Calculated properties

| Compound | Space group | System | Method | Remark | Result |
|---|---|---|---|---|---|
| 4H-SiC | P63mc | interstitial Ag, net spin 1 μB at charge 0 and 0 μB at charge -1, in a metastable form at charge 0 | DD-r2SCAN | one charge is never the lowest (negative U) | mass-weighted displacement ΔQ between the charge states (0/-1) 1.00 amu^½ Å; largest displacement of an atom between the charge states (0/-1) 0.09 Å |
| diamond cubic Si | - | pair made of C on a lattice site and an interstitial Cu atom, total spin moment of 0 μB in the +1 charge state and 1 μB in the 0 charge state | HSE06 hybrid DFT | one charge is never the lowest (negative U); the pair isn't bound at some charges | mass-weighted displacement ΔQ between the charge states (+1/0) 0.45 amu^½ Å; largest displacement of an atom between the charge states (+1/0) 0.03 Å |
| InGaZnO4 (indium gallium zinc oxide) | #10 | substitutional Tc on the Ga site, ordered cations, spin moment of 3 μB in the +1 charge state and 4 μB in the 0 charge state | DD-r2SCAN | - | mass-weighted displacement ΔQ between the charge states (+1/0) 3.04 amu^½ Å; largest displacement of an atom between the charge states (+1/0) 0.29 Å |
| bixbyite In2O3 | - | In vacancy, 6-fold O-coordinated In site, mean distance 2.19 Å, total magnetic moment 3 μB for q = +2 and 2 μB for q = +1 | HSE06 hybrid DFT | the same atoms are lower as another defect; the spin is unsure | mass-weighted displacement ΔQ between the charge states (+2/+1) 2.92 amu^½ Å; largest displacement of an atom between the charge states (+2/+1) 0.17 Å |
| monoclinic HfO2 | #14 | pair made of substitutional In on the Hf site and an O vacancy, 3-fold Hf-coordinated O site, mean distance 2.08 Å, total magnetic moment 0 μB for q = +1 and 1 μB for q = 0 | r2SCAN meta-GGA | one charge is never the lowest (negative U) | mass-weighted displacement ΔQ between the charge states (+1/0) 4.42 amu^½ Å; largest displacement of an atom between the charge states (+1/0) 0.32 Å |
| α-quartz SiO2 | - | substitutional Zn on the Si site, total spin moment of 0 μB in the 0 charge state and 1 μB in the -1 charge state | r2SCAN meta-GGA | the spin is unsure | mass-weighted displacement ΔQ between the charge states (0/-1) 11.78 amu^½ Å; largest displacement of an atom between the charge states (0/-1) 1.17 Å |
| wurtzite GaN | #186 | substitutional Ge on the N site, spin state with total moment 3 μB for defect charge +2 and 2 μB for defect charge +1, metastable form of the defect at charge +1 | HISS | - | mass-weighted displacement ΔQ between the charge states (+2/+1) 1.83 amu^½ Å; largest displacement of an atom between the charge states (+2/+1) 0.11 Å |
| hexagonal La2O3 | #164 | substitutional Mn on the La site, total spin moment of 4 μB in the 0 charge state and 5 μB in the -1 charge state | DD-r2SCAN | - | mass-weighted displacement ΔQ between the charge states (0/-1) 8.82 amu^½ Å; largest displacement of an atom between the charge states (0/-1) 0.81 Å |
| C | #227 | interstitial H atom, total spin moment of 0 μB in the +1 charge state and 1 μB in the 0 charge state | HSE06 hybrid DFT | - | mass-weighted displacement ΔQ between the charge states (+1/0) 1.04 amu^½ Å; largest displacement of an atom between the charge states (+1/0) 0.56 Å |
| beta-Si3N4 | - | substitutional Ag on the Si site, total spin moment of 2 μB in the -1 charge state and 1 μB in the -2 charge state | DD-r2SCAN | - | mass-weighted displacement ΔQ between the charge states (-1/-2) 1.44 amu^½ Å; largest displacement of an atom between the charge states (-1/-2) 0.10 Å |
| alpha-Al2O3 | #167 | substitutional Cd on the Al site, total spin moment of 1 μB in the 0 charge state and 0 μB in the -1 charge state | HISS | - | mass-weighted displacement ΔQ between the charge states (0/-1) 1.59 amu^½ Å; largest displacement of an atom between the charge states (0/-1) 0.16 Å |
| α-Ge | - | Cu on a lattice site, total spin moment of 1 μB in the 0 charge state and 2 μB in the -1 charge state | DD-r2SCAN | the spin is unsure; depends on the cell's size | mass-weighted displacement ΔQ between the charge states (0/-1) 1.78 amu^½ Å; largest displacement of an atom between the charge states (0/-1) 0.06 Å |
| zinc blende SiGe | - | pair made of substitutional Ga on the Si site and a Si vacancy, atomically ordered alloy, net magnetization 0 μB/cell (q = -1), 1 μB/cell (q = -2) | HSE06 hybrid DFT | the same atoms are lower as another defect; the spin is unsure; the pair isn't bound at some charges | mass-weighted displacement ΔQ between the charge states (-1/-2) 2.52 amu^½ Å; largest displacement of an atom between the charge states (-1/-2) 0.13 Å |
| wurtzite ZnO | P63mc | Rh on Zn's site, net spin 1 μB at charge +2 and 2 μB at charge +1 | DD-r2SCAN | - | mass-weighted displacement ΔQ between the charge states (+2/+1) 2.46 amu^½ Å; largest displacement of an atom between the charge states (+2/+1) 0.23 Å |
| wurtzite AlN | - | substitutional C on the N site, spin state with total moment 0 μB for defect charge +5 and 1 μB for defect charge +4, metastable form of the defect at charge +4 | HSE06 hybrid DFT | it has rearranged away from the named sites; an unsure charge correction | mass-weighted displacement ΔQ between the charge states (+5/+4) 2.29 amu^½ Å; largest displacement of an atom between the charge states (+5/+4) 0.26 Å |
| interstitial H near the interface of nitrided SiO2 on 4H-SiC(11-20) | - | 3.8 Å into the 4H-SiC from interface 2, bonded to 1 C + 1 Si at charge +1, bonded to 3 Si at charge -1 | HSE06 hybrid DFT | one site in one model; this method missed its lab check; includes rebonding | mass-weighted displacement ΔQ between the charge states (+1/-1) 3.1 amu^½ Å |